| formula | symmetry | theory | relative total energy (Pca21 phase taken as zero) [meV per atom] |
|---|---|---|---|
| anatase hafnium dioxide | I41/amd, #141 | PET-OMAD-S+D3(BJ) (machine-learned potential) | 65.06 |